Simulation summary

Calculations on the B_{i}^0 defect in hexagonal W2MoN3 in P-6m2 (24-atom supercell at +2% (0001) epitaxial strain) with DFT-LDA yield a density of states within about 0.4 eV of the Fermi level of 0.395 states/eV per atom.
With DFT (PBEsol), we obtain for the Ca_{La} defect in hexagonal LaRu3Si2 in P6/mmm (substitution level 1/6) (remark: doubtful: the cells may differ in a second way, such as a distortion that only some of them made, so their differences needn't come from the stated change) a density of states within about 0.4 eV of the Fermi level of 0.853 states/eV per atom.
Calculations on the v_{Fe}^0 defect (site 1 of 2) in hexagonal Fe6GaBi in P-6m2 (24-atom host supercell) with DFT (PBEsol) yield a density of states within about 0.4 eV of the Fermi level of 0.821 states/eV per atom, a spin polarisation near the Fermi level of -20.65 %, a net spin moment of the cell of 37.52 μB and a largest spin moment on one atom of 2.316 μB.
With DFT (PBE), we obtain for the P_{N} defect (next to 1 Hf, 3 Nb and 2 Ta) in monoclinic HfTaNb4N6 in Pm (substitution level 1/12) a density of states within about 0.4 eV of the Fermi level of 0.306 states/eV per atom.
With rSCAN, we obtain for a neutral La vacancy in LaMnSi in P4/nmm (24-atom cell) a density of states within about 0.4 eV of the Fermi level of 0.766 states/eV per atom, a spin polarisation near the Fermi level of -24.77 %, a net spin moment of the cell of 26.31 μB and a largest spin moment on one atom of 3.426 μB.
Calculations on the v_{Mo}^0 defect in hexagonal W3Mo2N5 in P-6m2 (40-atom host supercell) with DFT (PBE) yield a density of states within about 0.4 eV of the Fermi level of 0.479 states/eV per atom.
Calculations on a neutral O vacancy (next to 1 Fe, 2 Ni and 1 Zn) in ZnFeNiO4 in Imma (28-atom cell) with DFT (PBE) yield a density of states within about 0.4 eV of the Fermi level of 0.482 states/eV per atom, a net spin moment of the cell of 0.001 μB and a largest spin moment on one atom of 1.523 μB.
Calculations on the Au_{Pd} defect in orthorhombic PdS2 in Pbca (12.5% Au substitution) with PBE+D3(BJ) (remark: doubtful) yield a density of states within about 0.4 eV of the Fermi level of 0.316 states/eV per atom.
Calculations on hexagonal TaNbC2 in P-6m2 with DFT (PBE) yield a density of states within about 0.4 eV of the Fermi level of 0.372 states/eV per atom.
With PBE+D3(BJ), we obtain for the Cl_{S} defect (next to 3 Sn) in trigonal TiSnS2Te2 in P3m1 (substitution level 1/8) a density of states within about 0.4 eV of the Fermi level of 0.516 states/eV per atom.
With r2SCAN meta-GGA, we obtain for hexagonal Mo3VS8 in P-6m2 a density of states within about 0.4 eV of the Fermi level of 0.086 states/eV per atom, a spin polarisation near the Fermi level of -33.64 % and a largest spin moment on one atom of 0.972 μB.
Calculations on orthorhombic Cu4Ag2GaSn in Amm2 with DFT (PBEsol) yield a density of states within about 0.4 eV of the Fermi level of 0.265 states/eV per atom and an energy of mixing from Cu6GaSn and Ag6GaSn in the P-6m2 structure of 46.04 meV/atom.
Calculations on the As_{Si} defect in rhombohedral Ge7Si in R3 (substitution level 1/4) with DFT (PBE) yield a density of states within about 0.4 eV of the Fermi level of 0.228 states/eV per atom.
With DFT (PBEsol), we obtain for orthorhombic In3AlSb3As in Pmmm a density of states within about 0.4 eV of the Fermi level of 0.508 states/eV per atom.
With DFT-LDA, we obtain for Ga2Al3 in Immm a density of states within about 0.4 eV of the Fermi level of 0.385 states/eV per atom.
Calculations on tetragonal AlGaAs2 in P4/mmm with DFT (PBE) yield a density of states within about 0.4 eV of the Fermi level of 0.462 states/eV per atom and an energy of mixing from AlAs and GaAs in the Fm-3m structure of 5.080 meV/atom.